Computed values

PBEsol gives the band of the Si-O stretch of OH bonded to Si (2 modes per cell) at the reacting site after the step O-H* + Si(nPr)(OMe)3 → O-Si(nPr)(OMe)2* + MeOH on OH-terminated amorphous SiO2 (4.1 OH nm⁻²) (in-plane cell area of 1.5 nm²) (remark: not checked against measurements; one small patch, and a learned potential made the glass; another conformer than in r2SCAN+rVV10; the product may have lower forms; less sure, as it couples to atoms that were held; rough, from few k-points) an IR band intensity per simulation cell (sum over both field directions parallel to the surface) of 480 km/mol.